| Compound | Space group | Case | Functional | Remark | Result |
|---|---|---|---|---|---|
| Ge-doped polar orthorhombic ZrO2 (Pca2₁) with Ge on 6.25% of cation sites | - | in-plane cell vectors of the polar phase's (111) plane scaled by -1% biaxial strain, own orientation of lowest energy, one special quasi-random Zr30Ge2O64 cell | GGA-PBEsol | not checked against measurements | min(apc, bpc, cpc) 5.013 angstrom; length of the middle pseudocubic axis 5.031 angstrom; longest pseudocubic axis 5.267 angstrom |
| step N2H4* + F* → NH2NH* + HF* on Ir(111) with a preadsorbed F coverage of 7.8 nm⁻² | - | lateral cell area: 1.03 nm² | rev-vdW-DF2 | - | N–H distance in the transition state, breaking bond 2.01 angstrom; forming H-F bond distance at the TS 0.98 angstrom; absolute value of the transition-state imaginary frequency, frozen slab 431 1/cm; Q_ads^TS (Bader, net) 0.16 e; zero-point vibrational energy correction to the forward reaction barrier -0.10 eV |
| diamond cubic Si | - | N_Si–O_i, charge 0, spin 1/2, about C1 symmetry, nucleus: Si with 4 Si at 2.35 to 2.36 Å, 5.84 Å from the atom with the most spin | HSE | the isotropic part lacks core polarization | ²⁹Si A-tensor principal component of least magnitude -16.5 MHz; median-magnitude eigenvalue of A(²⁹Si) -17.1 MHz; ²⁹Si principal hyperfine coupling constant of largest magnitude -23.0 MHz |
| TiN | Fm-3m | open step along [11-2] on the N-ended (111) surface, unreconstructed, one layer high, from the vicinal (375) surface with terraces 7.4 Å wide, lowest-energy edge termination in PBEsol at midway chemical potentials, whose least coordinated atom is N with 3 neighbours, with 1 fewer N atom per period than the crystal and its terraces would have | r²SCAN+rVV10 on rescaled PBEsol geometries | this method missed its lab check; the unreconstructed terrace may be unstable against steps | ledge energy per edge period with μ at the mean of its pure-element bounds -1022 meV; step formation energy β per unit length (chemical potentials halfway between the elemental limits) -197.1 meV/Å; step formation energy per period in the Ti-rich limit (μ_Ti of pure Ti) -3068 meV; step formation energy per period in the N-rich limit (μ_N of pure N) 1024 meV |
| NZr | Fm-3m | vacancy-mediated Na diffusion, replacing zirconium, with a zirconium-site vacancy as its partner | r²SCAN | not checked against measurements; activation energies built on it missed their lab check | migration barrier in all three dimensions 3.84 eV; highest transition-state energy among the impurity hops, referenced to the ground-state impurity–vacancy complex 2.29 eV |
| Cu(111) (clean surface) | - | reaction [C2F3O2]* + HfCp(NMe2)3 → NMe2* + [C2F3O2]Hf(C5H5)(NMe2)2* (HfCp(NMe2)3 = (cyclopentadienyl)tris(dimethylamido)hafnium) at a full inhibitor layer of CF3COOH (bound by CF3COOH → C2O2F3* + ½ H2; 6.1 per nm²), less one molecule per cell,, slab cell with a surface area of 1.48 nm² | optB88-vdW//r²SCAN+rVV10 | not checked against measurements; from a constrained structure, not a true saddle | ΔE‡ relative to the separated reactants 0.50 eV |
| monoclinic HfO2 | P21/c | B_i, net spin moment: 0 μB for charge +3, 1 μB for charge +2, metastable defect configuration for charge +2 | r²SCAN | one charge is never the lowest (negative U) | mass-weighted lattice relaxation ΔQ between the +3 and +2 charge states 2.74 amu^½ Å; ΔR_max between charge states +3 and +2 0.14 angstrom |
| B4Ca2Rh5 | Fmmm | r²SCAN geometry, a < b < c setting | r²SCAN+SOC + Boltzmann transport with a constant relaxation time | the same calculation in r2SCAN missed its lab check on Hall coefficients for a constant mean free path | ordinary RH at 295 K (H ∥ a, low-field limit, negative if electron-like) 3.96 ×10⁻¹⁰ m³/C; 295 K ordinary Hall coeff. (low field, B along b, − for electrons, + for holes) 6.84 ×10⁻¹⁰ m³/C; ordinary weak-field Hall coefficient at 295 K with the field along the c axis (negative for electron-like carriers) 4.72 ×10⁻¹⁰ m³/C; direction-averaged ordinary low-field Hall coefficient RH at 295 K (negative for electrons) 5.17 ×10⁻¹⁰ m³/C |
| brookite-type TiO2 with 1 Sr on the Ti sublattice and 1 vacancy on the O sublattice per 16 formula units | - | fully optimized lattice, most stable atomic arrangement found | HSE06 on r²SCAN+rVV10 geometries | the same calculation in r2SCAN+rVV10 missed its lab check; the rutile cell is partly reconstructed; the rutile cell can't hold a distortion that may lower it; the brookite cell is partly reconstructed; these methods wrongly put other TiO2 phases below rutile; the brookite cell's phonons weren't tested | total energy with respect to the rutile phase -70.9 meV per formula unit |
| protolytic cleavage of a ligand from TiI4 by (CH3)3CNH2 yielding Ti((CH3)3CNH)I3 and HI in the gas phase | - | - | transition-state theory with Eckart tunneling on ωB97M-V//ωB97X-D3(BJ) | this method missed its lab check on rates | log₁₀[k∞(100 °C)/(cm³ molec⁻¹ s⁻¹)] -21.1; log₁₀[k∞(200 °C)/(cm³ molec⁻¹ s⁻¹)] -19.8; log₁₀[k∞(300 °C)/(cm³ molec⁻¹ s⁻¹)] -19.0; log₁₀[k∞(400 °C)/(cm³ molec⁻¹ s⁻¹)] -18.3 |
| amorphous In2O3 | - | O atom (neighbours In at 2.09 Å (which has 4 O), In at 2.12 Å (5 O), In at 2.20 Å (7 O), In at 2.54 Å (5 O); 2.68 Å from the defect) at interstitial H (charge -1; as H on metal; nearest metals In at 1.9 Å, In at 1.9 Å, In at 2.7 Å, In at 2.7 Å and In at 3.4 Å) | r²SCAN ΔSCF | not checked against measurements; a learned potential made the glass; usually not the lowest form at this charge; includes a lasting rearrangement of the glass; without the cell's charged background, about 0.2 eV higher per unit of positive charge | O 1s binding energy relative to the average for oxygen in the defect-free film -0.03 eV |
| amorphous In-Ga-Zn-O (In:Ga:Zn = 4:1:1) | - | O atom (bonded to 4 In; 3.05 Å from the defect) at an O vacancy holding two H (charge 0; as two H on metals; the missing O was bonded to 3 In and 1 Zn; nearest metals In at 2.1 Å, In at 2.1 Å, In at 2.1 Å, In at 3.3 Å and In at 3.8 Å) | r²SCAN | such values missed their lab check; a learned potential made the glass; includes a lasting rearrangement of the glass | NQCC C_Q for ¹⁷O -1.43 MHz; electric-field-gradient (EFG) asymmetry η 0.39 |
| H_fcc/Ru(0001) at θ_H = 1 | - | surface Ru atom (bonded to 2 H and 9 Ru, and to N of the adsorbate; 0.1 Å above the adsorbate-free surface's top heavy atom; one of 3 alike) beside reacted atomic N (turned into NH (with H from the slab, on Ru)), surface coverage 0.99 nm⁻² | r²SCAN ΔSCF on r²SCAN+rVV10 geometries | other products may be lower | Ru 3d5/2 binding energy (referenced to the Fermi level, calibrated to one measured line) 280.05 eV; XPS chemical shift of Ru 3d5/2 from the substrate component 0.06 eV; initial-state contribution to the Ru 3d5/2 core-level shift relative to the substrate peak 0.07 eV; Ru 3d5/2 XPS shift due to final-state effects, measured from the substrate's own peak -0.01 eV |
| gaseous Co(SiH3)(CO)2 | - | name: dicarbonyl(silyl)cobalt | ωB97X-D3(BJ) | a ground state's spin is unsure | cobalt–silicon distance 2.386 angstrom; center–ligand internuclear distance R(Co–C) 1.896 angstrom; ∠C–Co–C 104 degrees; smallest carbon–cobalt–silicon angle 101 degrees; largest ∠C–Co–Si 154 degrees |
| adsorbate-free W(110) surface | - | ordered monolayer of the amine C10H6F17N (R-NH2 → RNH2*, R = 1H,1H,2H,2H-perfluorodecyl), areal density 2.36 nm⁻², 1-molecule supercell | BEEF-vdW on rev-vdW-DF2 geometries | this kind of calculation missed its lab check; such changes were mostly too negative | ΔWF upon coating -1.24 eV |
| reaction CHCHCCHC* + O* → CCHCCHC* + OH* on the Ni(111) surface | - | - | harmonic transition-state theory on optB88-vdW//rev-vdW-DF2 | the same calculation in rev-vdW-DF2 missed its lab check on barriers | log₁₀(k1/s⁻¹), forward step, per site with θ = 1 for each adsorbed reactant, T = 200 °C -2.4; log₁₀(k1/s⁻¹), forward step, per site with θ = 1 for each adsorbed reactant, T = 300 °C 0.3; log₁₀(k1/s⁻¹), forward step, per site with θ = 1 for each adsorbed reactant, T = 400 °C 2.3; log10 of the reverse rate constant in s⁻¹ at 300 °C, per site at unit coverages 3.2 |
| the aqueous cleavage of the Si-N bond of Si(OH)3-NH2 (a cluster model of silicon nitride) by OH⁻ | - | 4 further explicit waters, etchant at 1 mol/L, associative path | ωB97M-V/SMD//B3LYP-D4 | this method missed its lab check; the change with temperature is unreliable; ωB97M-V's Si-N barriers are far below those from measured etch rates | Gibbs energy of activation at 80 °C taken as the largest increase from the reactants or any preceding minimum 51.3 kJ/mol; log10 of the Eyring rate constant per bond (s⁻¹) at 80 °C and 1 M etchant 5.3 |
| Mo(NH3)(CO)4 on Mo/N-terminated β-Mo2N(001) | - | - | RPBE//rev-vdW-DF2 | the same calculation in rev-vdW-DF2 missed its lab check | formation energy referenced to solid Mo and gas-phase CH4, H2O, NH3 and H2 6.10 eV |
| reaction Co(acac)3(g) + Al(C2H5)3(g) → CoAl(s) + 15/2 C2H4(g) + 6 CO(g) + 3 H2(g) | - | acac: acetylacetonate | ωB97M(2) with measured sublimation enthalpies and rev-vdW-DF2's formation energy of the solid | the same calculation in ωB97M-V missed its lab check | ΔH_298K for the reaction 9.73 eV |
| dissociative electron ionisation of isolated P(CF3)3 (products: P(CF3)2, CF3⁺, 2 e⁻) | - | - | B2GP-PLYP-D3(BJ)//ωB97X-D3(BJ) | not checked against measurements | minimum energy thermochemically required for the reaction at 0 K 11.90 eV |
| gas-phase ion-pair formation e⁻ + BMe2 → BMe⁺ + CH3⁻ + e⁻ | - | - | r²SCAN-D4//ωB97X-D3(BJ) | not checked against measurements | minimum energy thermochemically required for the reaction at 0 K 11.91 eV |
| interstitial O in amorphous In-Ga-Zn oxide (In:Ga:Zn = 1:3:6) | - | at a site where it rests at charge 0 as a peroxide ion, with O bonded to Ga at 1.88 Å, Zn at 2.04 Å, and O bonded to Ga at 1.99 Å, Zn at 2.00 Å | DD-PBE0 | a learned potential made the glass; not checked against measurements, and a related check on crystals missed; a single hole may be bound too weakly; one site in one model; a lower form of another sort isn't counted | effective correlation energy U_eff -1.35 eV |
| low-density amorphous InGaZnO4 (5.24 g/cm³) | - | Zn atom (neighbours O at 1.93, 2.03 and 2.05 Å; H at 1.69 Å; nearest metal Zn at 3.06 Å; 1.69 Å from the defect) at interstitial H (charge -1; as H on metal; nearest metals Zn at 1.7 Å, Zn at 1.8 Å, In at 3.1 Å, In at 3.4 Å and Zn at 3.7 Å) | HSE06 ΔSCF on r²SCAN geometries | not checked against measurements; a learned potential made the glass; the structure isn't a minimum in HSE06; usually not the lowest form at this charge; includes a lasting rearrangement of the glass; without the cell's charged background, about 0.2 eV higher per unit of positive charge | Zn 2p binding energy relative to the average for zinc in the defect-free film 0.35 eV |
| a-Si4O5N2 | - | one CH4 molecule | r²SCAN+rVV10 | not checked against measurements; a learned potential made the glass | solution energy at the most stable site (relative to the free gas, negative if bound, median of 5 cells) -0.10 eV; incorporation energy with zero-point correction at the most stable site (from the free gas, negative if exothermic, median over 5 cells) -0.01 eV |
| Ta(HBr)NBr adsorbed on (10-11)-oriented ε-TaN terminated by nitrogen atoms | - | - | r²SCAN+rVV10//rev-vdW-DF2 | the same calculation in rev-vdW-DF2 missed its lab check; some starts fell apart, so it may be short-lived | ΔE_form (ref. Ta(s), HBr(g), NH3(g), H2(g)) -3.80 eV |
| amorphous Ga2O3 | - | Ga atom (neighbours O at 1.85, 1.89 and 1.93 Å; H at 1.69 and 1.81 Å; nearest metal Ga at 3.15 Å; 1.57 Å from the defect) at an O vacancy holding two H (charge 0; as two H on metals; the missing O was bonded to 3 Ga; nearest metals Ga at 1.6 Å, Ga at 1.8 Å, Ga at 2.7 Å, Ga at 2.8 Å and Ga at 3.4 Å) | LAK ΔSCF on r²SCAN geometries | not checked against measurements; a learned potential made the glass | Ga 2p binding energy relative to the average for gallium in the defect-free film 0.02 eV |
| polar Pca2₁ phase of HfO2 with 3.12 cat.% Mg and compensating vacancies on 1.56% of O sites | - | uniform cation-plane-crossing switching path through Pbcm (oxygen crosses), (001) film, ε_biax = -1%, one quasirandom Hf31MgO63 cell | HSE06 on r²SCAN+rVV10 geometries | not checked against measurements | ferroelectric switching barrier 183.2 meV per formula unit |
| decomposition of adsorbed Al(CH3)Cl to adsorbed AlCl and adsorbed CH3 on the Mo(111) surface | - | - | rev-vdW-DF2 | this method puts whole depositions too far uphill | ΔE_rxn (species adsorbed separately) -0.04 eV |
| gas-phase silylation reaction Co(CH2CHCH2)(CO)3 + SiH2Cl2 → Co(SiHCl2)(CO)3 + CH3CHCH2 | - | - | transition-state theory with Eckart tunneling on PW6B95-D3(BJ)//ωB97X-D3(BJ) | not checked against measurements; part of the path wasn't followed, so the barrier may be higher | log₁₀[k∞(100 °C)/(cm³ molec⁻¹ s⁻¹)] -26.5; log₁₀[k∞(200 °C)/(cm³ molec⁻¹ s⁻¹)] -24.1; log₁₀[k∞(300 °C)/(cm³ molec⁻¹ s⁻¹)] -22.5; log₁₀[k∞(400 °C)/(cm³ molec⁻¹ s⁻¹)] -21.3 |
| the gas-phase reaction Ag(hfac)(C2Me2) → Ag(hfac) + butyne | - | C2Me2: 2-butyne, butyne: 2-butyne, hfac: hexafluoroacetylacetonato | ωB97M-V//PBE0-D3(BJ) | not checked against measurements | ΔH_diss(298 K) of the bond 105.3 kJ/mol; ΔG_rxn at 298 K and 1 bar 58 kJ/mol; ΔG_rxn at 500 K and 1 bar 23 kJ/mol; ΔG_rxn at 700 K and 1 bar -11 kJ/mol |
| the gas-phase dissociation TaHCl → TaCl + H | - | - | CCSD(T)//ωB97X-D3(BJ) | not checked against measurements; includes a large, rough spin-orbit shift; a ground state's spin is unsure | ΔE_diss(0 K) 2.79 eV |
| the reaction (Cp)* → cyclo[CCHCHCHCH]* + H* on Si-terminated IrSi(011) (axes b < a < c) | - | - | optB88-vdW//rev-vdW-DF2 | the same calculation in rev-vdW-DF2 missed its lab check | energy barrier for the surface reaction from the adsorbed initial state 1.01 eV |